Calculated properties

r2SCAN gives rhombohedral K2O8PbSe2 (R-3m, no. 166) a Bader volume averaged over K sites of 18.1 Å³, a Bader volume averaged over Pb sites of 21.4 Å³, a Bader volume averaged over Se sites of 8.1 Å³ and a Bader volume averaged over O sites of 15.6 Å³.
r²SCAN+rVV10 predicts that SnF4 (Ccce) has a Bader volume averaged over Sn sites of 9.0 Å³ and a Bader volume averaged over F sites of 12.2 Å³.
r2SCAN gives tetragonal AmBi2IO4 (P4/mmm, no. 123) a Bader volume averaged over Bi sites of 20.7 Å³, a Bader volume averaged over Am sites of 17.1 Å³, a Bader volume averaged over O sites of 13.4 Å³ and a Bader volume averaged over I sites of 40.7 Å³.
r²SCAN+rVV10 predicts that monoclinic LiS6Tl3U2 (C2/m, no. 12) has a Bader volume averaged over Li sites of 4.2 Å³, a Bader volume averaged over Tl sites of 29.4 Å³, a Bader volume averaged over U sites of 19.5 Å³ and a Bader volume averaged over S sites of 29.1 Å³.
r2SCAN gives hexagonal CFO3Tl3 (P63/m, no. 176) a Bader volume averaged over Tl sites of 28.2 Å³, a Bader volume averaged over C sites of 3.5 Å³, a Bader volume averaged over O sites of 15.0 Å³ and a Bader volume averaged over F sites of 13.7 Å³.
r2SCAN predicts that monoclinic CrIr2Rh3 (P21/m, no. 11) has a Bader volume averaged over Cr sites of 9.2 Å³, a Bader volume averaged over Rh sites of 13.9 Å³ and a Bader volume averaged over Ir sites of 15.8 Å³.
r2SCAN predicts that tetragonal CeCu2NpO2S2 (P4mm, no. 99) has a Bader volume averaged over Ce sites of 18.1 Å³, a Bader volume averaged over Cu sites of 12.4 Å³, a Bader volume averaged over Np sites of 18.9 Å³, a Bader volume averaged over O sites of 12.0 Å³ and a Bader volume averaged over S sites of 21.8 Å³.
r2SCAN predicts that Y2CoRhB2N2 (P-4m2) has a Bader volume averaged over Y sites of 13.0 Å³, a Bader volume averaged over Co sites of 11.5 Å³, a Bader volume averaged over Rh sites of 16.0 Å³, a Bader volume averaged over B sites of 6.1 Å³ and a Bader volume averaged over N sites of 14.7 Å³.
r²SCAN+rVV10 gives triclinic C15H9BrCl2O (P-1, no. 2) a Bader volume averaged over C sites of 10.3 Å³, a Bader volume averaged over H sites of 6.0 Å³, a Bader volume averaged over O sites of 18.6 Å³, a Bader volume averaged over Br sites of 34.5 Å³ and a Bader volume averaged over Cl sites of 27.7 Å³.
r²SCAN+rVV10 gives triclinic C16H16N4O (P-1, no. 2) a Bader volume averaged over C sites of 10.2 Å³, a Bader volume averaged over H sites of 6.1 Å³, a Bader volume averaged over O sites of 16.6 Å³ and a Bader volume averaged over N sites of 12.9 Å³.
r2SCAN predicts that CrTi4Se8 (C2/m) has a Bader volume averaged over Cr sites of 11.4 Å³, a Bader volume averaged over Ti sites of 9.8 Å³ and a Bader volume averaged over Se sites of 27.9 Å³.
r²SCAN+rVV10 gives monoclinic F2Sn (C2/m, no. 12) a Bader volume averaged over Sn sites of 22.1 Å³ and a Bader volume averaged over F sites of 14.9 Å³.